Simulation summary

We ran HSE06 on HgZnTe2 [I-42d] (at 3 GPa) and found that its computed minimum direct band gap is 1.186 eV.
We ran rVV10 on SnGe2Br6 [C2/m] (remark: doubtful) and found that its directionally averaged hole effective mass (harmonic mean) is 1.787 m0.